Simulation summary

Crystal & Symmetry & Case & Functional & Remark & Result \\
\hline
Au$_4$Ag$_2$ZnCd intermetallic & I4/mmm, tetragonal & - & HSE03 & - & density of states within about 0.2 eV of the Fermi level 0.226 states/eV per atom \\
Ti$_3$Ag$_2$Ga intermetallic & P4/mmm, tetragonal & - & optB88-vdW & - & volume 16.7 Å³/atom \\
La$_6$N$_2$O$_2$Se$_3$S & Cm, monoclinic & - & GGA-PBEsol & - & mean electronic relative permittivity 6.806; long-wavelength refractive index (mean over directions) 2.609 \\
lanthanum scandium oxide La$_4$Sc$_2$O$_9$ & P$\bar{3}$m1, trigonal & - & GGA-PBEsol & - & volume 14.3 Å³/atom \\
Y3GaAlN5 & R3m & - & PBEsol0+SOC & - & volume 14.8 Å³/atom \\
sodium calcium phosphide NaCaP & F$\bar{4}$3m, cubic & - & r²SCAN & - & static permittivity 9.3 \\
magnesium zinc sulfide MgZn$_2$S$_3$ & P6$_3$mc, hexagonal & lattice parameters set to CdZn$_2$S$_3$ values & HSE06 & - & calculated smallest direct gap 3.342 eV \\
MnGa$_2$Sn$_6$ intermetallic & P$\bar{6}$2m, hexagonal & - & AM05 & not the ground state & net moment 0.24 μB/atom \\
magnesium lanthanum hafnium oxide MgLa$_2$HfO$_6$ & R$\bar{3}$, rhombohedral & - & GGA-PBEsol & - & hole mass (harmonic mean over directions) 1.051 m_e \\
PdAu$_5$ intermetallic & Cmmm, orthorhombic & - & r²SCAN & - & density of states within about 0.2 eV of the Fermi level 0.295 states/eV per atom \\
strontium zirconium tin oxide Sr$_2$ZrSnO$_6$ & C2/m, monoclinic & - & HSE06+BSE & - & refractive index at 589 nm with excitons 2.102 \\
TaNbGe & I4mm & on the lattice of TaNbSn & GGA-PBEsol & - & resistivity times mean free path, ρλ (in the basal plane) 17.86 10⁻¹⁶ Ω m²; resistivity times mean free path, ρλ (along c) 10.96 10⁻¹⁶ Ω m² \\